DFT results

When a Ga atom (bonded to 4 O; 3.24 Å from the defect) at an O vacancy (charge 0; the missing O was bonded to 3 In and 1 Zn; nearest metals Zn at 1.6 Å, In at 2.0 Å, In at 2.3 Å, In at 2.5 Å and Zn at 3.0 Å) in InGaZnO4 in the amorphous state is calculated with r2SCAN (remark: such values missed their lab check; a learned potential made the glass), the quadrupole coupling C_Q of ⁷¹Ga is -18.3 MHz and the field-gradient asymmetry η is 0.41.